Simulation summary

r2SCAN+rVV10//rev-vdW-DF2 gives an adlayer of NO on Si-terminated Mo5Si3(110) (1.01 nm² cell) (remark: not checked against measurements; the surface itself rearranges) an E<sub>ads</sub> per adsorbate at 9.9 nm⁻² (average, negative = bound) of -1.96 eV and an E<sub>ads</sub> per adsorbate at 10.9 nm⁻² (average, negative = bound) of -1.90 eV.